Calculated properties

## hexagonal HfN$_6$Re$_3$ (P6$_3$/mcm, No. 193)
DFT (r2SCAN) results
theoretical band gap: 0.0 eV

## monoclinic NbO$_4$Ru (P2$_1$/c, No. 14)
r2SCANh results
theoretical band gap: 0.8 eV

## 2H-YCuO2 (P63/mmc)
hybrid DFT (HSE06) results
theoretical band gap: 4.0 eV
experimental value: YCuO2 (phase not stated): optical gap = 3.5 eV

## triclinic Au$_8$F$_{48}$RuSb$_7$ (P$\bar{1}$, No. 2)
r2SCAN+rVV10 results
theoretical band gap: 0.6 eV

## orthorhombic BaNb$_2$O$_4$ (Cmm2, No. 35)
hybrid DFT (HSE06) results
theoretical band gap: 1.3 eV

## Bi2S3 (P63mc)
hybrid DFT (HSE06) results
theoretical band gap: 1.2 eV
experimental value: Bi2S3 (Pnma): band gap = 1.3 eV (direct)

## trigonal Mg$_{11}$(CN$_2$)$_9$(OH)$_2$Cl$_2$ (P$\bar{3}$m1, No. 164)
hybrid DFT (HSE06) results
theoretical band gap: 2.7 eV

## orthorhombic Ba$_2$Nb$_2$O$_{10}$Te (Pbca, No. 61)
hybrid DFT (HSE06) results
theoretical band gap: 5.0 eV

## tetragonal AlCu$_{16}$Hg$_7$LaSi$_7$Te$_{32}$ (P$\bar{4}$2m, No. 111)
HSEsol results
theoretical band gap: 0.7 eV

## monoclinic GaPo$_2$Rb (C2/c, No. 15)
hybrid DFT (HSE06) results
theoretical band gap: 1.2 eV

## AgCu9Be5Si5Te20 (I-4)
hybrid DFT (HSE06) results
theoretical band gap: 1.4 eV

## triclinic CsGa$_5$Se$_{12}$Zn$_4$ (P1, No. 1)
hybrid DFT (HSE06) results
theoretical band gap: 2.5 eV